DFT results

| formula | space group | system | theory | remark | result |
|---|---|---|---|---|---|
| cubic ZrMgF₆ | - | P = 5 GPa | DFT (PBE) | - | lowest zone-center optical phonon frequency (negative if imaginary) -78.56 1/cm; average high-frequency dielectric constant 2.025 |
| Cd4Te3Se | P-43m | -1.5% biaxial strain in the (111) plane | PET-OMAD-S (machine-learned potential) | - | lowest zone-center optical phonon frequency (negative if imaginary) 29.18 1/cm |
| ordered Sn₀.₅Ge₀.₅O₂ | Cmmm | -0.75% axial strain in the [010] direction | rigid-ion Morse (force field) | - | lowest zone-center optical phonon frequency (negative if imaginary) 170.6 1/cm |
| Be₃CdTe₄ | Cm | - | DFT (PBEsol) | - | lowest zone-center optical phonon frequency (negative if imaginary) 36.21 1/cm; average high-frequency dielectric constant 7.846; mean long-wavelength refractive index 2.801 |
| Sc₃C₂F | P-3m1 | - | SevenNet-0 (machine-learned potential) | - | lowest zone-center optical phonon frequency (negative if imaginary) -89.36 1/cm |
| Sr₆CN₂Se | P4/mmm | - | DFT (r2SCAN) | - | lowest zone-center optical phonon frequency (negative if imaginary) -161.5 1/cm |
| zinc-blende InP | - | -0.75% axial strain in the [110] direction | PET-OMat-S (machine-learned potential) | - | lowest zone-center optical phonon frequency (negative if imaginary) 284.4 1/cm |
| Cd4HgS5 | P3m1 | - | PET-OMAD-S (machine-learned potential) | - | lowest zone-center optical phonon frequency (negative if imaginary) 14.67 1/cm |
| Hf₂BaSrO₆ | Fm-3m | - | SevenNet-l3i5 (machine-learned potential) | - | lowest zone-center optical phonon frequency (negative if imaginary) -107.8 1/cm |
| NiPtMn₂ | P4/mmm | - | RPBE | not the ground state; doubtful: it relaxed to a cell whose proportions differ from the given one's by over 8% | lowest zone-center optical phonon frequency (negative if imaginary) 131.4 1/cm |
| PdCoSn2 | Pnnm | - | MACE-MPA-0 (machine-learned potential) | - | lowest zone-center optical phonon frequency (negative if imaginary) 33.19 1/cm |
| CaGaGeH | P3m1 | - | PET-OMat-S (machine-learned potential) | - | lowest zone-center optical phonon frequency (negative if imaginary) 141.2 1/cm |
| cubic Rb₂S | - | P = 6 GPa | DFT (PBE) | - | lowest zone-center optical phonon frequency (negative if imaginary) 107.7 1/cm; average high-frequency dielectric constant 3.362 |
| wurtzite BeTe | - | - | DFT (PBE) | - | lowest zone-center optical phonon frequency (negative if imaginary) 67.92 1/cm |
| Ag₃SBr | R32 | - | PET-OMAD-S (machine-learned potential) | - | lowest zone-center optical phonon frequency (negative if imaginary) -44.89 1/cm |
| CrMgO₂ | R-3m | - | PET-OMat-S (machine-learned potential) | not the ground state | lowest zone-center optical phonon frequency (negative if imaginary) -392.4 1/cm |
| TlAu₂Y | Fm-3m | - | MACE-MPA-0 (machine-learned potential) | - | lowest zone-center optical phonon frequency (negative if imaginary) 57.90 1/cm |
| In₂S₃ | R-3m | - | r²SCAN+rVV10 | - | lowest zone-center optical phonon frequency (negative if imaginary) -83.27 1/cm |
| AgNaO | F-43m | - | PET-MAD-S 1.6 (machine-learned potential) | - | lowest zone-center optical phonon frequency (negative if imaginary) 126.7 1/cm |
| ordered Hg₀.₂₅Cd₀.₇₅S | P3m1 | using the HgZn₃S₄ cell parameters | DFT (PBE) | - | lowest zone-center optical phonon frequency (negative if imaginary) -29.66 1/cm |
| Sb2SeTe2 | - | sheet, +2% biaxial strain in its plane | PET-MAD-S 1.6+D3(BJ) (machine-learned potential) | - | lowest zone-center optical phonon frequency (negative if imaginary) 50.43 1/cm |
| Pd₃Au | Pm-3m | using the AuCu₃ cell parameters | MACE-MPA-0 (machine-learned potential) | - | lowest zone-center optical phonon frequency (negative if imaginary) 164.4 1/cm |
| SnPbSeTe | R3m | -3.6% (0001) biaxial strain, out-of-plane dimension fixed | DFT (LDA) | - | lowest zone-center optical phonon frequency (negative if imaginary) 54.16 1/cm |
| CdSiNCl | P3m1 | - | DFT (LDA) | - | lowest zone-center optical phonon frequency (negative if imaginary) -111.9 1/cm |